Simulation summary

## distorted form of the adsorbate-free c-TaN(100) surface, N atom (bonded to 2 C and Zr, and to Ta of the surface; N-C 1.47 Å, N-Zr 2.40 Å, N-surface Ta 2.31 Å; one of 2 alike) of intact adsorbed ZrCp(NMe2)3, surface coverage 0.65 nm⁻²
PBEsol ΔSCF on r2SCAN+rVV10 geometries results
remark: its lab check passed, but had no case like this; the thin slab distorts; the surface is metastable, as it has a lower form; the slab is probably too thin, so it may be 0.4 eV off
N 1s binding energy (referenced to the Fermi level, calibrated to one measured line): 399.15 eV
N 1s CLS relative to the substrate component: 0.52 eV

## amorphous Si3N4 with 4.3 F and 4.3 NH per nm², surface N atom (bonded to H and 2 Si, and to Al of the adsorbate; 0.8 Å below the adsorbate-free surface's top heavy atom) beside intact adsorbed AlMe2Cl, coverage 0.86 per nm²
r2SCAN ΔSCF on r2SCAN+rVV10 geometries results
remark: its lab check passed, but had no case like this; one small patch, and a learned potential made the glass; the surface is metastable, as it has a lower form
BE(N 1s) relative to E_vac of the surface prior to adsorption (single-line experimental calibration): 403.70 eV
N 1s CLS relative to the substrate component: 0.89 eV
N 1s initial-state shift vs. the substrate line: 0.63 eV
N 1s XPS shift due to final-state effects, measured from the substrate's own peak: 0.26 eV

## hydroxylated monoclinic HfO₂(1̄11) surface (2.3 terminal OH/nm², 2.3 bridging OH/nm²), N atom (in C9H17N2Zr; bonded to 2 C and Zr, and to Hf of the surface; one of 2 alike) of the adsorbed product of the step O-H* + ZrCp(NMe2)3 → O-Zr(C5H5)(NMe2)2* + HNMe2, surface coverage 0.76 nm⁻²
r2SCAN ΔSCF on r2SCAN+rVV10 geometries results
remark: its lab check passed, but had no case like this; the product may have lower forms
BE(N 1s) relative to E_vac of the surface prior to adsorption (single-line experimental calibration): 403.02 eV

## Ge(100)-(2×1), with one OH and one H on each dimer, and every OH on the same side of the row, N atom (in C11H24HfN3; bonded to H, 2 C and Hf; donating an H bond to O) of reacted HfCp(NMe2)3 (turned into C11H24HfN3 (with H from the slab, on O)), coverage 0.78 per nm²
PBEsol ΔSCF on r2SCAN+rVV10 geometries results
remark: its lab check passed, but had no case like this; other products may be lower
BE(N 1s) relative to E_vac of the surface prior to adsorption (single-line experimental calibration): 404.29 eV

## Si(100)-(2×1), with one OH and one H on each dimer, and every OH on the same side of the row, N atom (in a molecule with no bond to the surface; bonded to 2 H and C; accepting an H bond from O, donating an H bond to O) of intact adsorbed BuNH2, coverage 0.85 per nm²
r2SCAN ΔSCF on r2SCAN+rVV10 geometries results
remark: the surface is metastable, as it has a lower form
BE(N 1s) relative to E_vac of the surface prior to adsorption (single-line experimental calibration): 403.64 eV

## clean MgO(100) slab, N atom (bonded to C and W) of intact adsorbed W(NtBu)2(NMe2)2, surface coverage 0.57 nm⁻²
r2SCAN ΔSCF on r2SCAN+rVV10 geometries results
remark: its lab check passed, but had no case like this; less sure, as electrons probably drifted into a level that the hole pulls down
BE(N 1s) relative to E_vac of the surface prior to adsorption (single-line experimental calibration): 401.58 eV

## surface-hydroxylated bixbyite-structured In₂O₃(111) bearing 3.4 bridge-bonded OH per nm², N atom (in C6H18N3Ti; bonded to 2 C and Ti) of the adsorbed product of the step O-H* + Ti(NMe2)4 → O-Ti(NMe2)3* + HNMe2, surface coverage 0.56 nm⁻²
r2SCAN ΔSCF on r2SCAN+rVV10 geometries results
remark: its lab check passed, but had no case like this; the product may have lower forms
BE(N 1s) relative to E_vac of the surface prior to adsorption (single-line experimental calibration): 402.55 eV

## NH/TiN(111) (1 ML, bulk-continuation N sites), surface N atom (bonded to H and 3 Ti, and to Hf of the adsorbate; donating an H bond to I; 0.1 Å above the adsorbate-free surface's top heavy atom; one of 3 alike) beside intact adsorbed HfI4, surface coverage 1.08 nm⁻²
r2SCAN ΔSCF on r2SCAN+rVV10 geometries results
remark: its lab check passed, but had no case like this; an idealized termination
N 1s binding energy (referenced to the Fermi level, calibrated to one measured line): 396.88 eV
N 1s CLS relative to the substrate component: -0.34 eV
N 1s initial-state shift vs. the substrate line: -0.77 eV
N 1s XPS shift due to final-state effects, measured from the substrate's own peak: 0.43 eV

## bare C54-TiSi2(001), N atom (in C3H8N; bonded to 2 C, and to Ti of the surface) of reacted Ti(NEtMe)4 (split into C9H24N3Ti (on Si and Ti) and C3H8N (on Ti)), coverage 0.64 per nm²
RPBE ΔSCF on r2SCAN+rVV10 geometries results
remark: its lab check passed, but had no case like this; the thin slab distorts; the surface is metastable, as it has a lower form; other products may be lower
N 1s binding energy (referenced to the Fermi level, calibrated to one measured line): 397.54 eV

## amorphous InGaZnO₄ bearing 6.9 OH groups per square nanometer, N atom (in C12H33HfN4; bonded to 2 C and Hf, and to Ga of the surface) of reacted Hf(NEtMe)4 (turned into C12H33HfN4 (with H from the slab, on Ga and O)), surface coverage 0.43 nm⁻²
PBEsol ΔSCF on r2SCAN+rVV10 geometries results
remark: its lab check passed, but had no case like this; one small patch, and a learned potential made the glass; the surface is metastable, as it has a lower form; other products may be lower
BE(N 1s) relative to E_vac of the surface prior to adsorption (single-line experimental calibration): 403.29 eV

## (101) surface of α-cristobalite SiO₂ bearing 2.4 trimethylsiloxy and 2.4 OH groups per square nanometer, N atom (in a molecule with no bond to the surface; bonded to 2 C and Hf; one of 3 alike) of intact adsorbed HfCp(NMe2)3, surface coverage 0.61 nm⁻²
r2SCAN ΔSCF on r2SCAN+rVV10 geometries results
remark: its lab check passed, but had no case like this; one of several forms of this termination
BE(N 1s) relative to E_vac of the surface prior to adsorption (single-line experimental calibration): 402.11 eV

## bare Pnma-NiSi(010) (shortest cell edge along b), N atom (in C3H10NSi; bonded to H and Si, and to Si of the surface) of reacted SiMe3(NHSiMe3) (split into C3H9Si (on Si) and C3H10NSi (on Si)), surface coverage 0.44 nm⁻²
PBEsol ΔSCF on r2SCAN+rVV10 geometries results
remark: its lab check passed, but had no case like this; the thin slab distorts; the surface is metastable, as it has a lower form; other products may be lower
N 1s binding energy (referenced to the Fermi level, calibrated to one measured line): 397.34 eV

## clean Ir(111), N atom (in C2CoNO3; bonded to O and Co, and to Ir of the surface) of reacted Co(CO)3(NO) (split into C2CoNO3 (on Ir) and CO (on Ir)), surface coverage 0.98 nm⁻²
PBEsol ΔSCF on r2SCAN+rVV10 geometries results
remark: its lab check passed, but had no case like this; other products may be lower
N 1s binding energy (referenced to the Fermi level, calibrated to one measured line): 400.41 eV

## clean Cu(111), N atom (bonded to H, C and Si, and to Cu of the surface) of intact adsorbed SiH2(NHtBu)2, surface coverage 0.67 nm⁻²
PBEsol ΔSCF on r2SCAN+rVV10 geometries results
remark: its lab check passed, but had no case like this
N 1s binding energy (referenced to the Fermi level, calibrated to one measured line): 398.61 eV

## clean W(110), N atom (bonded to 2 C and Hf, and to W of the surface) of intact adsorbed HfCp(NMe2)3, surface coverage 0.88 nm⁻²
PBEsol ΔSCF on r2SCAN+rVV10 geometries results
remark: its lab check passed, but had no case like this; partly dissociated, with a bond stretched by over 18%
N 1s binding energy (referenced to the Fermi level, calibrated to one measured line): 398.67 eV

## clean Ta(110), N atom (in N2; bonded to N, and to 3 Ta of the surface; one of 2 alike) of reacted N2O (split into N2 (on Ta) and O (on Ta)), surface coverage 0.81 nm⁻²
RPBE ΔSCF on r2SCAN+rVV10 geometries results
remark: other products may be lower
N 1s binding energy (referenced to the Fermi level, calibrated to one measured line): 398.11 eV